Calculated properties

the study of adsorption in HSE06+D4 (starting from r2SCAN's structures) gives the (010) surface of YPbSnGe (Cmcm) a ΔE_ads of O (HSE06-D4) of 1.35 eV, an energy of adsorption of N2 from the D4-corrected HSE06 hybrid functional of -0.05 eV and a HSE06-D4 adsorption energy of O relative to that of N2 of 1.40 eV.

the study of adsorption in HSE06+D4 (starting from r2SCAN's structures) gives the (001) surface of Sc2NiAs (Amm2) a ΔE_ads of O (HSE06-D4) of -2.36 eV.